First-principles data

r2SCAN predicts that an ordered alloy with C on 1 of 16 Ge sites in Ge in Fd-3m (neutral Ge15C cell of symmetry F-43m, in tension along [111], other stresses relaxed) has an interatomic distance of the most elongated Ge-C neighbor pair at 12.5% strain in tension of 2.943 Å, an interatomic distance of the most elongated Ge-C neighbor pair at 15% strain in tension of 3.313 Å, an interatomic distance of the most elongated Ge-C neighbor pair at 17.5% strain in tension of 3.625 Å and an interatomic distance of the most elongated Ge-C neighbor pair at 20% strain in tension of 3.899 Å.